First-principles data

1. Sr7Ru6O21 in R3: r2SCAN log moment slope with log volume 0.39, hydrostatic bulk modulus 143 GPa
2. MnFe2Rh3 in P4/mmm: r2SCAN log moment slope with log volume 0.24, hydrostatic bulk modulus 198 GPa
3. MgNi2SbO6 in R3: r²SCAN+U log moment slope with log volume 0.52, hydrostatic bulk modulus 175 GPa
4. LaPd4Bi in F-43m: r2SCAN log moment slope with log volume 4.43, hydrostatic bulk modulus 118 GPa
5. Sc4Sb2N in I4/mmm: r2SCAN log moment slope with log volume 6.01, hydrostatic bulk modulus 90.6 GPa
6. CuCr4Se8 in F-43m: r2SCAN log moment slope with log volume 0.60, hydrostatic bulk modulus 57.2 GPa
7. MnRhO4 in I41md: r²SCAN+U log moment slope with log volume 0.99, hydrostatic bulk modulus 243 GPa
8. Mn3Si in Fm-3m: r2SCAN log moment slope with log volume 1.64, hydrostatic bulk modulus 197 GPa